Simulation summary

WCoRu [Ima2]; r²SCAN; 5d-projected electron count per W site in the occupied bands 4.9; mean energy of the filled tungsten 5d states measured from the Fermi level -3.25 eV; 3d-projected electron count per Co site in the occupied bands 7.8; mean energy of the filled cobalt 3d states measured from the Fermi level -2.54 eV; 4d-projected electron count per Ru site in the occupied bands 7.3; mean energy of the filled ruthenium 4d states measured from the Fermi level -3.07 eV
V₄FeNi₅ [#123]; r²SCAN; 3d-projected electron count per V site in the occupied bands 4.0; mean energy of the filled vanadium 3d states measured from the Fermi level -1.95 eV; 3d-projected electron count per Fe site in the occupied bands 6.7; mean energy of the filled iron 3d states measured from the Fermi level -2.98 eV; 3d-projected electron count per Ni site in the occupied bands 8.8; mean energy of the filled nickel 3d states measured from the Fermi level -2.47 eV
Sc₄GeS₃ [#139]; r²SCAN; 3d-projected electron count per Sc site in the occupied bands 1.9; mean energy of the filled scandium 3d states measured from the Fermi level -3.41 eV; 4s-projected electron count per Ge site in the occupied bands 1.4; mean energy of the filled germanium 4s states measured from the Fermi level -9.08 eV; 4p-projected electron count per Ge site in the occupied bands 3.4; mean energy of the filled germanium 4p states measured from the Fermi level -2.40 eV
La₂GdMg₃Ir₂Pd [#38]; r²SCAN; 5d-projected electron count per La site in the occupied bands 2.4; mean energy of the filled lanthanum 5d states measured from the Fermi level -2.41 eV; 4f-projected electron count per La site in the occupied bands 0.2; mean energy of the filled lanthanum 4f states measured from the Fermi level -1.87 eV; 5d-projected electron count per Gd site in the occupied bands 2.2; mean energy of the filled gadolinium 5d states measured from the Fermi level -2.43 eV